{"compound": "α-cristobalite SiO2(101) with 4.9 single silanols per nm²", "system": "band of the antisymmetric Hf-O stretch of O bonded to C and Hf (one mode per cell) at the reacting site after the step O-Hf(OMe)3* → O-HfH(OMe)2* + H2C=O (earlier: Hf(OMe)4 monomer binds at O-H and loses OMe as MeOH), 1.6 nm² cell", "method": "rev-vdW-DF2", "remark": "such values missed their lab check in r2SCAN+rVV10; the product may have lower forms; less sure, as it couples to atoms that were held", "harmonic vibrational frequency [cm^-1]": 450}